First-principles data

Q: What does r2SCAN on HSE06 geometries give for the Sn_Si–Hᵢ complex in diamond cubic elemental silicon (charge 0, spin 1/2, about C3v symmetry, nucleus: Si with 4 Si at 2.34 to 2.36 Å and 1 H at 2.69 Å, 3.84 Å from the atom with the most spin, mean of 3 alike) (remark: this charge is never the stable one; sensitive to the k-mesh; rough, as it's sensitive to the k-mesh; the isotropic part lacks core polarization)?
A: The isotropic ²⁹Si hyperfine coupling a is -33.5 MHz and the axial ²⁹Si hyperfine coupling b (A∥ = a + 2b) is -4.43 MHz.

Q: What does PBEsol on HSE06 geometries give for the C_O–Cuᵢ complex in α-quartz silicon dioxide (charge 0, spin 1/2, about C1 symmetry, nucleus: Si with 3 O at 1.63 to 1.65 Å and 1 C at 1.76 Å, 1.76 Å from the atom with the most spin, mean of 2 alike) (remark: the isotropic part lacks core polarization)?
A: The isotropic ²⁹Si hyperfine coupling a is 28.5 MHz and the axial ²⁹Si hyperfine coupling b (A∥ = a + 2b) is -2.57 MHz.